{"compound": "interstitial H in amorphous InGaZnO4 (cooled at 3 K/ps)", "method": "HISS", "remark": "a learned potential made the glass; leaves out levels buried in the valence band", "σ of the occupied KS level of H over sites, charge -1 [eV]": 0.19}
{"compound": "H interstitial in amorphous In-Ga-O (In:Ga = 1:5)", "method": "HISS", "remark": "a learned potential made the glass; leaves out levels buried in the valence band", "σ of the occupied KS level of H over sites, charge -1 [eV]": 0.24}
{"compound": "interstitial H in amorphous In-Zn oxide (In:Zn = 2:1)", "method": "HSE06 (relaxed in HSE06)", "remark": "a learned potential made the glass; probably too shallow; leaves out levels buried in the valence band; some of its traps are shallow in r2SCAN, and may ionise in a larger cell", "σ of the occupied KS level of H over sites, charge -1 [eV]": 0.22}
{"compound": "H_i defect in amorphous In-Ga-Zn oxide, cation ratio In:Ga:Zn = 3:2:1", "method": "HSE06 (relaxed in HSE06)", "remark": "a learned potential made the glass; probably too shallow; leaves out levels buried in the valence band", "σ of the occupied KS level of H over sites, charge -1 [eV]": 0.18}
{"compound": "H_i defect in amorphous In-Ga-Zn oxide, cation ratio In:Ga:Zn = 5:1:3", "method": "r²SCAN", "remark": "a learned potential made the glass; probably too shallow; leaves out levels buried in the valence band", "σ of the occupied KS level of H over sites, charge -1 [eV]": 0.20}
{"compound": "H_i defect in amorphous In-Ga-Zn oxide, cation ratio In:Ga:Zn = 2:1:1", "method": "HSE06 (relaxed in HSE06)", "remark": "a learned potential made the glass; probably too shallow; leaves out levels buried in the valence band", "σ of the occupied KS level of H over sites, charge -1 [eV]": 0.21}
{"compound": "H_i defect in amorphous In-Ga-Zn oxide, cation ratio In:Ga:Zn = 5:1:6", "method": "HSE06", "remark": "a learned potential made the glass; probably too shallow; leaves out levels buried in the valence band", "σ of the occupied KS level of H over sites, charge -1 [eV]": 0.14}
{"compound": "H_i defect in amorphous In-Ga-Zn oxide, cation ratio In:Ga:Zn = 3:1:2", "method": "HISS", "remark": "a learned potential made the glass; leaves out levels buried in the valence band", "σ of the occupied KS level of H over sites, charge -1 [eV]": 0.21}
{"compound": "H_i in a-In2O3", "method": "HSE06", "remark": "a learned potential made the glass; probably too shallow; leaves out levels buried in the valence band", "σ of the occupied KS level of H over sites, charge -1 [eV]": 0.15}
{"compound": "interstitial H in amorphous Ga-Zn oxide (Ga:Zn = 2:1)", "method": "HSE06 (relaxed in HSE06)", "remark": "a learned potential made the glass; probably too shallow; leaves out levels buried in the valence band", "σ of the occupied KS level of H over sites, charge -1 [eV]": 0.29}